First-principles data

* Li2Na3SbO5 in Cm: AM05 (remark: doubtful: it includes the strain energy of another functional's geometry) enthalpy of mixing ΔH_mix from the C2/m end members Li5SbO5 and Na5SbO5 30.05 meV/atom
* Li3Na2SbO5 in Cm: HSE06 hybrid DFT enthalpy of mixing ΔH_mix from the C2/m end members Li5SbO5 and Na5SbO5 60.99 meV/atom
* LiNa4SbO5 in Cm: r2SCAN meta-GGA enthalpy of mixing ΔH_mix from the C2/m end members Li5SbO5 and Na5SbO5 36.42 meV/atom